Simulation summary

[MS0] Fr2SnCl4 in I4/mmm, #139: calculated smallest direct gap = 1.724 eV
[WC] GaB2P3 in P3m1, #156 (remark: without LO-TO splitting): highest zone-center phonon = 745 cm-1
[r2SCAN] ordered Cd0.25Zn0.75Se0.5Te0.5 in R3m, #160, uniaxially strained by +2.25% along [11-20]: lowest optical phonon at the zone centre (negative if imaginary) = 28.21 cm⁻¹
[PBEsol] NiCo5 in P2/m, #10, cell parameters taken from NiCu5: calculated band gap = 0.00 eV
[PET-OMat-S (machine-learned potential)] HfAuIn in F-43m, #216: lowest optical phonon at the zone centre (negative if imaginary) = 133.0 cm⁻¹
[PBEsol] La3Tl3Se2STe3 in Cm, #8: longitudinal speed of sound in a polycrystal = 2.943 km/s, transverse speed of sound in a polycrystal = 1.641 km/s, elastic Debye temperature = 169.7 K
[LDA] ZrSn2Se6 in C2/m: density of states within about 0.2 eV of the Fermi level = 0.209 states/eV per atom
[WC] NbAl in P6_3/mmc, #194: calculated band gap = 0.00 eV
[OFR2] BaYB2O6 in R-3, #148: volume = 14.1 Å³/atom
[PBEsol] BaAg2SnS2Se2 in C2, #5, +2% biaxial strain parallel to (001) (remark: without LO-TO splitting): highest zone-center phonon = 331 cm-1
[LDA] SrAu2PdGe in Imm2: calculated band gap = 0.00 eV
[LDA+U] CaTiV2O8 in I-4m2, #119: electron effective mass = 1.19 m_e